First-principles data

Tetrakis(dimethylamido)hafnium adsorbed on a full inhibitor layer of dichlorodimethylsilane (bound by SiMe2Cl2 + H* → SiC2H6Cl* + HCl; 2.6 per nm²), less one molecule per cell, on a-Si3N4 with 4.3 NH2/nm² and 4.3 NH/nm² (A = 1.16 nm², P = 10 Pa) was studied in transition-state theory on r2SCAN+rVV10 (remark: not checked against measurements; one patch of a glass that a learned potential made; the slab has a lower form; with estimated vibrations), where its log10 of the equilibrium fractional coverage by the intact molecule, ignoring reactions (250 °C) equals -7.5.